Computed values

Calculations on hexagonal LiO(0001) grown on monoclinic InNbO4(010) with r²SCAN+rVV10 with HSE06 band edges yield a valence band offset (film relative to the substrate) of 2.30 eV and a conduction band offset (film relative to the substrate) of 1.80 eV.

Calculations on rhombohedral CuAlO2(01-12) grown on tetragonal Ba3In2O6(001) with r²SCAN+rVV10 with HSE06 band edges yield a valence band offset (film relative to the substrate) of 1.14 eV and a conduction band offset (film relative to the substrate) of 2.52 eV.